Simulation summary

Calculations on monoclinic Ba2Ag2Bi2Se5S (space group Pm) with hybrid DFT (HSE06) yield an E_form of -0.99 eV per atom.

With DFT (LDA), we obtain for monoclinic NaLi2AgSr2S4 (space group Cm) (remark: doubtful: it includes the strain energy of another functional's geometry) an E_form of -1.52 eV per atom.

Calculations on hexagonal LaZn3 (space group P63/mmc) with optB88-vdW yield an E_form of -0.33 eV per atom.

Calculations on monoclinic LiHg2TlTe2Se2 (space group C2) with GAM yield an E_form of -0.23 eV per atom.

Calculations on orthorhombic MgTaPt2 (space group Pmm2) with hybrid DFT (HSE06) (remark: doubtful: it includes the strain energy of another functional's geometry) yield an E_form of -0.83 eV per atom.

Calculations on tetragonal ScZrCoZn (space group P4mm) with DFT (r2SCAN) yield an E_form of -0.36 eV per atom.

Calculations on tetragonal Pb2FeNbO6 (space group P4/mmm) with DFT (PBEsol) (remark: doubtful) yield an E_form of -1.74 eV per atom.

With DFT (LDA), we obtain for tetragonal Ca3BeN2O (space group P4/mmm) (remark: doubtful: it includes the strain energy of another functional's geometry) an E_form of -1.80 eV per atom.

With DFT (LDA), we obtain for Cu2TlGaS4 (space group I-4) an E_form of -0.51 eV per atom.

Calculations on monoclinic SrCa5Ga4As8 (space group C2) with r2SCAN+D3(BJ) yield an E_form of -1.04 eV per atom.

With rMS-RPBEl, we obtain for orthorhombic Cs2Rb2AuI3 (space group Cmmm) an E_form of -1.26 eV per atom.

Calculations on MgHgSn2As3P (space group P1) with DFT (PBEsol) yield an E_form of -0.14 eV per atom.

Calculations on hexagonal SrPdP (space group P63/mmc) with DFT (PBEsol) yield an E_form of -1.04 eV per atom.

With r2SCAN+rVV10, we obtain for monoclinic Ga4NP2As (space group Pm) an E_form of -0.37 eV per atom.

Calculations on orthorhombic gallium monoselenide (GaSe) (space group Pnnm) with DFT (r2SCAN) yield an E_form of -0.60 eV per atom. Measurements on GaSe (phase not stated) find a formation enthalpy of -38.5 kcal/mol, or -0.835 eV/atom (298 K).

With PET-OMat-S (machine-learned potential), we obtain for fluorite-type lanthanum dihydride (space group Fm-3m) an E_form of -0.66 eV per atom. Experiment gives it a formation enthalpy of -49.6 kcal/mol (from dissociation pressures).

With hybrid DFT (HSE06), we obtain for Pb2HgSnS4 (space group Pmm2) an E_form of -0.36 eV per atom.

With PET-OMat-S (machine-learned potential), we obtain for Ti5Pd3 (space group P4/mmm) an E_form of -0.46 eV per atom.

Calculations on tetragonal CuGaCl4 (space group I-4) with BEEF-vdW yield an E_form of -1.05 eV per atom.

Calculations on Hf2TiRuN4 (space group P2/m) with DFT (r2SCAN) yield an E_form of -1.29 eV per atom.

With r2SCAN+rVV10, we obtain for CoNi2InSb (space group P3m1) an E_form of 0.02 eV per atom.

Calculations on Au2AgSn2 (space group P-3m1) with PET-OMAD-S (machine-learned potential) yield an E_form of -0.11 eV per atom.

Calculations on Sc3Mo (space group Immm) with DFT (PBEsol) yield an E_form of 0.16 eV per atom.

Calculations on CaAl2Si2O8 (space group P-3) with DFT (PBEsol) yield an E_form of -3.07 eV per atom. Measurements on CaAl2Si2O8 (anorthite, P-1) find a formation enthalpy of -4228.7 kJ/mol (298 K, from the elements, adjusted for consistency with phase equilibria).